DFT results

[r²SCAN] NbRhPd₂ (P4/mmm, tetragonal): interband contribution to ε2 at 0.5 eV = 15, interband contribution to ε2 at 0.75 eV = 23, interband contribution to ε2 at 1 eV = 29, interband contribution to ε2 at 1.25 eV = 45, interband contribution to ε2 at 1.5 eV = 53, interband contribution to ε2 at 2 eV = 49
[r²SCAN] Nb₄GaSiC₂ (P-6m2, hexagonal): bulk modulus K = 200 GPa
[r²SCAN] V₃Mo₂Ru (Cmmm, orthorhombic): E_f = -0.3 eV atom⁻¹
[r²SCAN] Pt₇Zn₃ (C2/m, monoclinic): theoretical band gap = 0.0 eV